Simulation summary

Ir3Mn (space group Pm-3m) | DFT-LDA | magnetic moment per atom 0.4 μ_B/atom